First-principles data

formula & method & shortest bond from adsorbate Rh to surface Rh [Å] & shortest adsorbate-to-substrate C–Rh bond distance [Å] & length of the longest C-H bond within the adsorbed species [Å] & length of the longest Rh-C bond within the adsorbed species [Å] & d$_{max}$(C-C) within the adsorbate [Å] \\
\hline
Rh(CH$_2$CHCH) adsorbed on the Rh (100) facet & rev-vdW-DF2 & 2.54 & 2.04 & 1.10 & 2.23 & 1.47 \\